Simulation summary

| compound | case | functional | remark | result |
|---|---|---|---|---|
| clean (110) facet of W | reaction MoCl5 → MoCl4* + Cl* at a full inhibitor layer of iodoethane (bound by EtI → C2H4* + I* + ½ H2; 2.7 per nm²), less one molecule per cell,, 10 Pa gas pressure, 1.48 nm² cell | transition-state theory on optB88-vdW//r2SCAN+rVV10 | not checked against measurements; an unconfirmed saddle; its electronic state is in doubt; the inhibitors move aside, over an unknown barrier; the reference layer relaxed to a lower form; with estimated vibrations | log10 kr (reverse reaction, kr in s⁻¹) at 400 °C 11.1 |
| clean (110) facet of Mo | reaction C2H3O* → CH3* + CO* at a full inhibitor layer of acetic acid (bound by AcOH → C2H3O* + O* + ½ H2; 3.9 per nm²), supercell area of 1.54 nm² | transition-state theory on rev-vdW-DF2//r2SCAN+rVV10 | r2SCAN+rVV10 missed its lab check on layers' densities and losses; the products may lie far above their lowest places | log10 kr (reverse reaction, kr in s⁻¹) at 250 °C 10.4 |
| clean (0001) facet of Ru | reaction HfI4 → HfI3* + I* at a full inhibitor layer of aniline (bound by aniline → C6H6N* + ½ H2; 1.9 per nm²), 10 Pa gas pressure, 1.57 nm² cell | transition-state theory on r2SCAN+rVV10 | not checked against measurements; an unconfirmed saddle; the inhibitors move aside, over an unknown barrier; with estimated vibrations | log10 kr (reverse reaction, kr in s⁻¹) at 250 °C 11.9; base-10 logarithm of the reactive sticking coefficient, 250 °C 0.0 |
| bare TiN(100) | reaction C3H9Si* + H2 → C3H10Si + H* at a full inhibitor layer of chlorotrimethylsilane (bound by SiMe3Cl → SiC3H9* + Cl*; 2.2 per nm²), 1.78 nm² cell, gas at 10 Pa | transition-state theory on r2SCAN+rVV10 | this method missed its lab check on layers' densities and losses | log10 kr (reverse reaction, kr in s⁻¹) at 250 °C 4.3; Arrhenius activation energy for desorption of the gaseous product at 250 °C 0.80 eV; log10 of the product desorption prefactor in s⁻¹ (250 °C) 17.1; log10 of the rate coefficient for desorption of the gaseous product in s⁻¹ at 250 °C 9.4; base-10 logarithm of the reactive sticking coefficient, 250 °C -9.2 |
| amorphous HfO2 with 6.7 OH per nm² | reaction O-H* + Hf(OtBu)4 → O-Hf(OtBu)3* + tBuOH (Hf(OtBu)4 = tetrakis(tert-butoxo)hafnium) at a full inhibitor layer of acetylacetone (enol) (bound by Hacac + OH* → C5H7O2* + H2O; 3.3 per nm²), less one molecule per cell,, 1.19 nm² cell, gas at 10 Pa | transition-state theory on r2SCAN+rVV10 | not checked against measurements; a surface atom is drawn up, over an unknown barrier; an unconfirmed saddle; one patch of a glass that a learned potential made; with estimated vibrations | log10 kr (reverse reaction, kr in s⁻¹) at 250 °C 9.7; base-10 logarithm of the reactive sticking coefficient, 250 °C -22.6 |